- interstitial F at the metastable form of the Σ5 (310)[001] symmetric tilt grain boundary in θ-CuAl2, one solute atom per 0.91 nm²: r2SCAN (remark: not checked against measurements) solute-induced change in the work of separation per solute atom in the Rice-Wang model, lowest-energy site on either fracture surface (negative = embrittling) -0.84 eV, ΔW_sep per unit area with the solute on its preferred fracture surface, at the most stable site -0.15 J m⁻²
- In impurity at the (10-13) symmetric tilt boundary with [1-210] tilt axis in hexagonal close-packed Ru, one solute atom per 0.67 nm²: r2SCAN (remark: only its sign was checked against measurements; the host has moments that may be an artifact) solute-induced change in the work of separation per solute atom in the Rice-Wang model, lowest-energy site on either fracture surface (negative = embrittling) -1.91 eV, ΔW_sep per unit area with the solute on its preferred fracture surface, at the most stable site -0.46 J m⁻²